First-principles data

| Compound | Space group | Case | Functional | ΔEf [eV atom⁻¹] | measured |
|---|---|---|---|---|---|
| rhombohedral CaGa2S4 (calcium gallium sulfide) | R-3m | - | r²SCAN+rVV10 | -1.22 | - |
| tetragonal CsCdP | P4/nmm | - | HSE | -0.39 | - |
| rhombohedral Sb3SiSe6 | R3 | - | r²SCAN | -0.18 | - |
| tetragonal Hf2Pt3 | I4/mmm | - | r²SCAN+rVV10 | -1.18 | - |
| Sm8Sb3O8 | C2/m | - | r²SCAN | -3.02 | - |
| monoclinic La2SiO5 (lanthanum monosilicate) | C2/c | - | r²SCAN+rVV10 | -3.62 | - |
| C40 chromium disilicide | P6_222 | - | r²SCAN | -0.25 | formation enthalpy -23.1 kcal/mol (298 K) |
| Sn3Ge | P-4m2 | - | r²SCAN | 0.04 | - |
| Sc3PbN | Pm-3m | no spin | r²SCAN+rVV10 | -1.23 | - |
| PdSiS3 | C2/m | - | r²SCAN | -0.63 | - |
| wurtzite-stannite Cu2ZnGeS4 | Pmn21 | - | r²SCANh | -0.60 | - |
| Zr2CoAl8 | P4/mmm | - | r²SCAN | -0.50 | - |